Simulation summary

Compound, Space group, Theory, Remark, Result
CaAg₂SnTe₄, I-42m, r²SCAN, -, directionally averaged hole effective mass (harmonic mean) 0.400 m_e
BeMg₂ZnSeTe₃, Amm2, vdW-DF3-opt1, -, directionally averaged hole effective mass (harmonic mean) 0.338 m_e
Ba₂TiMnO₆, Fm-3m, HSE, not the ground state; doubtful, directionally averaged hole effective mass (harmonic mean) 1.093 m_e
KBi2NbO6, C2/m, r2SCAN+rVV10+SOC, -, directionally averaged hole effective mass (harmonic mean) 2.273 m_e
Cd₅ZnSe₂S₂Te₂, Cm, rev-vdW-DF2, -, directionally averaged hole effective mass (harmonic mean) 0.159 m_e; mixing enthalpy with respect to Cm Cd₅ZnSe₄Te₂ and Cm Cd₅ZnS₄Te₂ -1.010 meV per atom
TlCu₃O₂, P-3m1, r²SCAN, doubtful: it relaxed to a cell whose proportions differ from the given one's by over 8%, directionally averaged hole effective mass (harmonic mean) 1.157 m_e
CaZn2As2, P-3m1, DFT-LDA, -, directionally averaged hole effective mass (harmonic mean) 0.137 m_e
beta-BaHfP₂O₈, -, r2SCAN+D3(BJ)-ATM, doubtful, directionally averaged hole effective mass (harmonic mean) 2.025 m_e
Mg₆SnO₈, Fm-3m, GGA-PBEsol, doubtful, directionally averaged hole effective mass (harmonic mean) 1.560 m_e
Pb3ZnS2Te2, R3m, GGA-PBEsol, -, directionally averaged hole effective mass (harmonic mean) 0.678 m_e
Cs₃H₂F, Immm, PBEsol+D3(BJ), doubtful, directionally averaged hole effective mass (harmonic mean) 0.952 m_e
Ba₂CdWO₆, I4/m, DFT-LDA, doubtful, directionally averaged hole effective mass (harmonic mean) 0.802 m_e
Cd₃In₂GaAs₃S₃, Cm, AM05, doubtful: the gap is so narrow that the bands may be inverted, directionally averaged hole effective mass (harmonic mean) 0.062 m_e
Cs₂Te₅, C2/m, MS2, -, directionally averaged hole effective mass (harmonic mean) 0.452 m_e
NaRb₂TlF₆, R-3, GGA-PBEsol, doubtful, directionally averaged hole effective mass (harmonic mean) 7.157 m_e
Al₂Cl₂IBr₃, P1, HSE06+D3(BJ), -, directionally averaged hole effective mass (harmonic mean) 1.115 m_e; Hill shear modulus 11.54 GPa; VRH Young's modulus 29.25 GPa; frequency of the highest optical mode at Γ in the computed cell 405.5 cm-1; mixing enthalpy with respect to P1 AlClBr₂ and P1 AlClI₂ 5.752 meV per atom; isotropic Poisson ratio (VRH) 0.267